Calculated properties

Q: What does HSE06 give for a Pd atom occupying an Ag lattice site in intermetallic Ca2Ag2Al3 in C2/m, #12 (1 of 12 replaced)?
A: The electronic density of states near the Fermi level (within about 0.4 eV) is 0.389 states/eV per atom.

Task: estimate the r2SCAN result for CdBe2SeS2 in Cc, #9.
Answer: alloy formation enthalpy from the Cc parent compounds CdBe2S3 and CdBe2Se3 17.52 meV per atom

Q: What does PBEsol give for Mn substituting for Fe in ScFe4Ga in F-43m (1 in 16)?
A: The ΔE_sub is 0.29 eV.

Task: estimate the r2SCAN result for an As atom occupying a Si lattice site (next to 3 Ge, 2 Si and 5 W) in ordered WGe0.75Si1.25 in Amm2, #38 (1 of 15 replaced).
Answer: electronic density of states near the Fermi level (within about 0.4 eV) 0.156 states/eV per atom

Q: What does PBEsol give for a Nb atom occupying a Bi lattice site (site 2 of 2) in GeBi4Te7 in P-3m1, #164 (1 of 12 replaced) (remark: doubtful: it includes the strain energy of another functional's geometry)?
A: The ΔE_sub is 0.79 eV.

Q: What does r2SCAN+rVV10 give for the (11-20) surface of MgScS2 in R-3m (9.0 Å film)?
A: The electronic density of states near the Fermi level (within about 0.2 eV) is 0.546 states/eV per atom.

Task: estimate the r2SCAN+rVV10 result for WTlOBr4 in C2/m, #12.
Answer: mean atomic volume 26.0 Å³ per atom

Q: What does PET-OMAD-S (machine-learned potential) give for intermetallic V5Al3 in I-4m2, #119?
A: The ΔEf is -0.13 eV/atom.

Q: What does r2SCAN give for a neutral H interstitial in Y3Sc2In2N7 in R3m (42-atom cell)?
A: The largest atomic shift in the host crystal is 0.183 angstrom.

Task: estimate the PBEsol+DMFT result for a Pb atom occupying a Nb lattice site in intermetallic Nb3Au in Pm-3n, #223 (1 of 24 replaced).
Answer: max. long-lived d moment (PM state) 0.208 Bohr magnetons and largest unscreened (instantaneous) d-shell local moment 1.761 Bohr magnetons

Q: What does r2SCAN0 give for ordered ZrTe0.25S0.25Se1.5 in Pm, #6?
A: The calculated energy band gap is 1.24 eV.

Task: estimate the r2SCAN result for a neutral Ru antisite on the Ir site (next to 6 La and 1 Ru) in intermetallic La6RuIr2Rh in R3, #146 (relative to the pure elements, supercell of 30 atoms).
Answer: E_f 1.25 eV

Q: What does rVV10 give for a B atom occupying a Se lattice site in tantalum selenide (Ta2Se) in P4/nmm, #129 (1 of 8 replaced)?
A: The electronic density of states near the Fermi level (within about 0.4 eV) is 0.486 states/eV per atom.

Task: estimate the r2SCAN result for a neutral vacancy on the Bi sublattice in K4Ag2SbBi in Amm2, #38 (32 atoms/cell).
Answer: average outward displacement of the defect's nearest neighbors -0.088 angstrom and largest atomic shift in the host crystal 0.273 angstrom

Q: What does r2SCAN give for Hf2ZrC2N in Cm?
A: The mean interatomic distance between zirconium and its 6 nearest neighbouring atoms is 2.331 angstrom and the mean interatomic distance between hafnium and its 6 nearest neighbouring atoms is 2.303 angstrom.

Q: What does LDA give for a neutral Se vacancy in CsAuSe2S in C2/c (30-atom cell, from the pure elements) (remark: doubtful: it includes the strain energy of another functional's geometry)?
A: The E_f is 0.45 eV.

Task: estimate the r2SCAN result for the (110) surface plane of intermetallic Mo2IrCo in P4/mmm, #123 (5.7 Å thick film).
Answer: electronic density of states near the Fermi level (within about 0.2 eV) 1.122 states/eV per atom

Q: What does vdW-DF-cx give for a Na atom occupying a Si lattice site in zinc-blende Si0.5Ge0.5 (1 of 27 replaced) (remark: doubtful)?
A: The net spin magnetisation per cell is 0.999 Bohr magnetons.

Q: What does optB88-vdW give for the (100) surface of HfZr2N in Immm (9.9 Å film)?
A: The electron work function is 3.13 eV.

Task: estimate the r2SCAN result for the (001) surface of YMnGe in P4/nmm (14.3 Å film).
Answer: net spin moment 1.26 Bohr magnetons per atom

Task: estimate the PBEsol result for the (11-20) surface plane of intermetallic Co3Al4 in R3m, #160 (6.8 Å thick film).
Answer: mean NN distance 2.418 angstrom, extent of the slab's atomic coordinates along the surface normal 5.868 angstrom and shortest interatomic distance d_min 2.294 angstrom

Task: estimate the r2SCAN result for the (10-11) surface plane of intermetallic CaZn2Bi2 in P-3m1, #164 (7.0 Å thick film).
Answer: specific surface energy 0.26 J/m²

Task: estimate the HSE06 result for an As atom occupying a Sn lattice site in intermetallic RhSn2 in I4/mcm, #140 (1 of 16 replaced).
Answer: electronic density of states near the Fermi level (within about 0.4 eV) 0.316 states/eV per atom

Task: estimate the r2SCAN result for intermetallic Ag13In2 in P-1, #2.
Answer: electronic density of states near the Fermi level (within about 0.4 eV) 0.266 states/eV per atom